Relaxed structures from a DFT study of InN (P63mc); wurtzite structure, in shear on (10-10) along [-12-10]

They can include metastable forms, forms that only their symmetry keeps from distorting, and reference structures, such as a clean host or a free molecule. Many lattices were held, and may come from another functional.

The crystal (InN), relaxed in r2SCAN with its shear strain held at 1.4% and its other strains free:
{"group": "P2_1", "cell": {"a": 3.526, "b": 5.722, "c": 3.547, "beta": 119.39}, "sites": [["In", "2a", 0.1667, 0.5012, 0.8323], ["N", "2a", 0.1668, 0.1218, 0.8309]]}

The crystal (InN), relaxed in r2SCAN with its shear strain held at 3.5% and its other strains free:
{"group": "P2_1", "cell": {"a": 3.496, "b": 5.721, "c": 3.543, "beta": 118.42}, "sites": [["In", "2a", 0.1669, 0.5012, 0.3305], ["N", "2a", 0.1676, 0.1218, 0.3277]]}

The crystal (InN), relaxed in r2SCAN with its shear strain held at 7% and its other strains free:
{"group": "P2_1", "cell": {"a": 3.451, "b": 5.717, "c": 3.53, "beta": 116.69}, "sites": [["In", "2a", 0.1679, 0.5013, 0.328], ["N", "2a", 0.1701, 0.1217, 0.3225]]}

The crystal (InN), relaxed in r2SCAN with its shear strain held at 10.5% and its other strains free:
{"group": "P2_1", "cell": {"a": 3.411, "b": 5.71, "c": 3.51, "beta": 114.83}, "sites": [["In", "2a", 0.3309, 0.0014, 0.6743], ["N", "2a", 0.3256, 0.6216, 0.6822]]}

The crystal (InN), relaxed in r2SCAN with its shear strain held at 14% and its other strains free:
{"group": "P2_1", "cell": {"a": 3.376, "b": 5.7, "c": 3.484, "beta": 112.87}, "sites": [["In", "2a", 0.1709, 0.5017, 0.8234], ["N", "2a", 0.1798, 0.1213, 0.813]]}

The crystal (InN), relaxed in r2SCAN with its shear strain held at 17.5% and its other strains free:
{"group": "P2_1", "cell": {"a": 3.346, "b": 5.687, "c": 3.452, "beta": 110.81}, "sites": [["In", "2a", 0.1732, 0.502, 0.8211], ["N", "2a", 0.1863, 0.121, 0.8081]]}

The crystal (InN), relaxed in r2SCAN with its shear strain held at 21% and its other strains free:
{"group": "P2_1", "cell": {"a": 3.319, "b": 5.67, "c": 3.417, "beta": 108.69}, "sites": [["In", "2a", 0.1761, 0.5024, 0.3186], ["N", "2a", 0.1933, 0.1206, 0.3026]]}

The crystal (InN), relaxed in r2SCAN with its shear strain held at 28% and its other strains free:
{"group": "P2_1", "cell": {"a": 3.272, "b": 5.622, "c": 3.338, "beta": 104.31}, "sites": [["In", "2a", 0.1861, 0.504, 0.8109], ["N", "2a", 0.2077, 0.119, 0.7906]]}

The crystal (InN), relaxed in r2SCAN with its shear strain held at 26.25% and its other strains free:
{"group": "P2_1", "cell": {"a": 3.284, "b": 5.636, "c": 3.358, "beta": 105.41}, "sites": [["In", "2a", 0.1828, 0.5035, 0.8133], ["N", "2a", 0.2044, 0.1195, 0.7939]]}

The crystal (InN), relaxed in r2SCAN with its shear strain held at 24.5% and its other strains free:
{"group": "P2_1", "cell": {"a": 3.295, "b": 5.648, "c": 3.378, "beta": 106.51}, "sites": [["In", "2a", 0.1805, 0.5031, 0.8153], ["N", "2a", 0.2005, 0.1199, 0.7969]]}

The crystal (InN), relaxed in PBEsol with its shear strain held at 1.4% and its other strains free:
{"group": "P2_1", "cell": {"a": 3.515, "b": 5.712, "c": 3.535, "beta": 119.39}, "sites": [["In", "2a", 0.3333, 0.0009, 0.6678], ["N", "2a", 0.3332, 0.6221, 0.6691]]}

The crystal (InN), relaxed in PBEsol with its shear strain held at 3.5% and its other strains free:
{"group": "P2_1", "cell": {"a": 3.485, "b": 5.71, "c": 3.532, "beta": 118.42}, "sites": [["In", "2a", 0.3332, 0.001, 0.6694], ["N", "2a", 0.3324, 0.622, 0.6725]]}

The crystal (InN), relaxed in PBEsol with its shear strain held at 7% and its other strains free:
{"group": "P2_1", "cell": {"a": 3.439, "b": 5.707, "c": 3.519, "beta": 116.7}, "sites": [["In", "2a", 0.3322, 0.001, 0.6719], ["N", "2a", 0.3299, 0.622, 0.6777]]}

The crystal (InN), relaxed in PBEsol with its shear strain held at 10.5% and its other strains free:
{"group": "P2_1", "cell": {"a": 3.399, "b": 5.701, "c": 3.499, "beta": 114.85}, "sites": [["In", "2a", 0.3311, 0.0011, 0.6741], ["N", "2a", 0.3256, 0.6219, 0.6826]]}

The crystal (InN), relaxed in PBEsol with its shear strain held at 14% and its other strains free:
{"group": "P2_1", "cell": {"a": 3.363, "b": 5.693, "c": 3.473, "beta": 112.89}, "sites": [["In", "2a", 0.3296, 0.0013, 0.6764], ["N", "2a", 0.32, 0.6217, 0.6875]]}

The crystal (InN), relaxed in PBEsol with its shear strain held at 17.5% and its other strains free:
{"group": "P2_1", "cell": {"a": 3.332, "b": 5.681, "c": 3.442, "beta": 110.83}, "sites": [["In", "2a", 0.3274, 0.0015, 0.6785], ["N", "2a", 0.3135, 0.6215, 0.6927]]}

The crystal (InN), relaxed in PBEsol with its shear strain held at 21% and its other strains free:
{"group": "P2_1", "cell": {"a": 3.305, "b": 5.666, "c": 3.406, "beta": 108.71}, "sites": [["In", "2a", 0.3244, 0.0019, 0.6809], ["N", "2a", 0.3063, 0.6211, 0.6983]]}

The crystal (InN), relaxed in PBEsol with its shear strain held at 28% and its other strains free:
{"group": "P2_1", "cell": {"a": 3.259, "b": 5.622, "c": 3.325, "beta": 104.31}, "sites": [["In", "2a", 0.3145, 0.0033, 0.689], ["N", "2a", 0.2914, 0.6197, 0.7102]]}

The crystal (InN), relaxed in PBEsol with its shear strain held at 26.25% and its other strains free:
{"group": "P2_1", "cell": {"a": 3.27, "b": 5.635, "c": 3.346, "beta": 105.42}, "sites": [["In", "2a", 0.1822, 0.5028, 0.8138], ["N", "2a", 0.2049, 0.1202, 0.7929]]}

The crystal (InN), relaxed in PBEsol with its shear strain held at 24.5% and its other strains free:
{"group": "P2_1", "cell": {"a": 3.281, "b": 5.646, "c": 3.367, "beta": 106.52}, "sites": [["In", "2a", 0.3203, 0.0025, 0.6843], ["N", "2a", 0.2989, 0.6205, 0.704]]}

The crystal (InN), relaxed in RPBE with its shear strain held at 1.4% and its other strains free:
{"group": "P2_1", "cell": {"a": 3.588, "b": 5.835, "c": 3.61, "beta": 119.4}, "sites": [["In", "2a", 0.1666, 0.5009, 0.3324], ["N", "2a", 0.1668, 0.1221, 0.3309]]}

The crystal (InN), relaxed in RPBE with its shear strain held at 3.5% and its other strains free:
{"group": "P2_1", "cell": {"a": 3.558, "b": 5.834, "c": 3.606, "beta": 118.42}, "sites": [["In", "2a", 0.1668, 0.5009, 0.331], ["N", "2a", 0.1676, 0.1221, 0.3277]]}

The crystal (InN), relaxed in RPBE with its shear strain held at 7% and its other strains free:
{"group": "P2_1", "cell": {"a": 3.511, "b": 5.831, "c": 3.594, "beta": 116.71}, "sites": [["In", "2a", 0.1674, 0.501, 0.3291], ["N", "2a", 0.17, 0.122, 0.3225]]}

The crystal (InN), relaxed in RPBE with its shear strain held at 10.5% and its other strains free:
{"group": "P2_1", "cell": {"a": 3.47, "b": 5.826, "c": 3.576, "beta": 114.87}, "sites": [["In", "2a", 0.1684, 0.501, 0.8271], ["N", "2a", 0.1738, 0.122, 0.8177]]}

The crystal (InN), relaxed in RPBE with its shear strain held at 14% and its other strains free:
{"group": "P2_1", "cell": {"a": 3.435, "b": 5.819, "c": 3.55, "beta": 112.91}, "sites": [["In", "2a", 0.1697, 0.501, 0.3252], ["N", "2a", 0.1793, 0.122, 0.3135]]}

The crystal (InN), relaxed in RPBE with its shear strain held at 17.5% and its other strains free:
{"group": "P2_1", "cell": {"a": 3.403, "b": 5.809, "c": 3.521, "beta": 110.89}, "sites": [["In", "2a", 0.1714, 0.5011, 0.3235], ["N", "2a", 0.1852, 0.1219, 0.3082]]}

The crystal (InN), relaxed in RPBE with its shear strain held at 21% and its other strains free:
{"group": "P2_1", "cell": {"a": 3.376, "b": 5.796, "c": 3.487, "beta": 108.78}, "sites": [["In", "2a", 0.1737, 0.5013, 0.8214], ["N", "2a", 0.192, 0.1217, 0.803]]}

The crystal (InN), relaxed in RPBE with its shear strain held at 28% and its other strains free:
{"group": "P2_1", "cell": {"a": 3.331, "b": 5.761, "c": 3.411, "beta": 104.43}, "sites": [["In", "2a", 0.3187, 0.0021, 0.6848], ["N", "2a", 0.2937, 0.6209, 0.7084]]}

The crystal (InN), relaxed in RPBE with its shear strain held at 31.5% and its other strains free:
{"group": "P2_1", "cell": {"a": 3.309, "b": 5.736, "c": 3.368, "beta": 102.2}, "sites": [["In", "2a", 0.1877, 0.503, 0.8096], ["N", "2a", 0.2137, 0.12, 0.7854]]}

The crystal (InN), relaxed in RPBE with its shear strain held at 24.5% and its other strains free:
{"group": "P2_1", "cell": {"a": 3.352, "b": 5.78, "c": 3.45, "beta": 106.62}, "sites": [["In", "2a", 0.177, 0.5017, 0.3187], ["N", "2a", 0.1991, 0.1213, 0.2975]]}
